Simulation summary

formula & symmetry & case & method & work function [eV] \\
\hline
CaIr$_4$Si$_2$(001) surface & P4$_2$/mnm, tetragonal & 9.6-Å-thick slab & MS-B86bl & 4.50 \\